Simulation summary

| Formula | Symmetry | Theory | Result |
|---|---|---|---|
| SrCu2(BO3)2 | I4/mcm | r2SCAN | Cu quadrupolar coupling constant C<sub>Q</sub> (absolute value) 27.6 MHz; position of the highest-frequency peak in the copper NQR spectrum 14.0 MHz; electric field gradient V<sub>zz</sub> at B 2.58 ×10²¹ V/m²; (V<sub>xx</sub> − V<sub>yy</sub>)/V<sub>zz</sub> at the B site 0.02; B quadrupolar coupling constant C<sub>Q</sub> (absolute value) 2.54 MHz; position of the highest-frequency peak in the boron NQR spectrum 1.27 MHz |
| Ba<sub>2</sub>O<sub>6</sub>SrTe | #225 | r2SCAN | average Bader volume of Ba 24.3 Å³; average Bader volume of Sr 14.8 Å³; average Bader volume of Te 8.2 Å³; average Bader volume of O 14.6 Å³ |
| Fe2CoPt5 | Pbam | r2SCAN | average Bader volume of Fe 9.6 Å³; average Bader volume of Co 10.3 Å³; average Bader volume of Pt 16.8 Å³ |
| Ag5BiO5 | C2/m | HSE06 | theoretical energy gap 0.00 eV |